Compound	Case	Functional	Remark	Polar displacement of the metals along the armchair axis at s = 1.77 Å [Å]	Polar displacement of the metals along the armchair axis at s = 2.27 Å [Å]	Polar displacement of the metals along the armchair axis at s = 2.65 Å [Å]
an SnS-type monolayer of SiGeS2 (Si and S above, Ge and S below)	uniform polarization reversal at fixed lattice, s is the path length over all atoms	r²SCAN+rVV10	not checked against measurements	-0.27	-0.58	-0.78